PbZnSSe [P3m1, #156], pressure: 4 GPa by DFT (PBE) => electron effective mass m* 0.69 m_e